missing O atom with 2 F atoms added, near the boundary of monoclinic HfO2(001) on amorphous SiO2, 6.2 Å deep in a-SiO2, measured from interface 1
functional: hybrid DFT (HSE06)
remark: one site in one model; includes a wider rearrangement of the stack; not checked against measurements
binding energy (positive if bound) relative to 2 free F atoms (Fermi level at the VBM of monoclinic HfO2): 2.76 eV
binding energy (positive if bound) relative to 2 free F atoms (Fermi level at mid-gap of monoclinic HfO2): 8.44 eV